First-principles data

We ran DFT (PBE) on the (10-10) surface of Ni2In3 [P-3m1] (11.5 Å film) and found that its mean distance to the nearest neighbour is 2.617 Å, its distance between the film's outermost nuclei is 10.48 Å and its shortest distance between two atoms is 2.509 Å. When the (11-20) face of VTaC [P3m1, #156] (4.5 Å thin film) is calculated with DFT (PBEsol), the mean distance to the nearest neighbour is 2.009 Å, the distance between the film's outermost nuclei is 2.990 Å and the shortest distance between two atoms is 1.947 Å. When a free-standing 2D crystal of BiLiCl2Br2 [Cmmm, #65] (2-layer slab) is calculated with r2SCAN+rVV10, the electron affinity is 3.83 eV. We ran DFT (PBEsol) on the (10-11) surface of PtCu4 [R-3m] (4.5 Å film) and found that its work function is 4.82 eV. When the (11-20) face of YCuOS [R3m, #160] (9.5 Å thin film) is calculated with HSEsol, the calculated smallest direct gap is 2.743 eV. When the (100) face of Al2GaAs3 [I-4m2, #119] (4.0 Å thin film) is calculated with PBE+D3(BJ), the ionization energy is 5.35 eV. We ran DFT (PBEsol) on the (100) surface of Hg3S2Se [I-4m2] (4.2 Å film) and found that its electron affinity is 4.29 eV. When the (010) face of Ni2Ti2GeSi [P2_1/m, #11] (7.3 Å thin film) is calculated with DFT (r2SCAN), the work function is 4.49 eV. We ran DFT (PBE) on the (010) face of Si2P2O [Cmc2_1, #36] (6.4 Å thin film) and found that its surface energy is 0.32 J/m2. When the (100) face of AlCuRu2 [Pmn2_1, #31] (8.6 Å thin film) is calculated with DFT (PBEsol), the density of states within about 0.2 eV of the Fermi level is 0.888 states/eV per atom. When InTaSe2 [P-6m2, #187] is calculated with DFT (PBEsol), the lattice constant a is 3.391 Å, the lattice constant c is 9.241 Å, the density is 8.187 g/cm³, the mean distance to the nearest neighbour is 2.667 Å and the shortest distance between two atoms is 2.573 Å. When a free-standing 2D crystal of 4H-tin disulfide (2-layer slab) is calculated with r2SCAN+D3(BJ), the electron affinity is 5.27 eV. Experiment gives SnS2 (P-3m1) an electron affinity of 4.16 eV (single crystal, 300 K, slight surface contamination, possible band bending, XPS and IPES).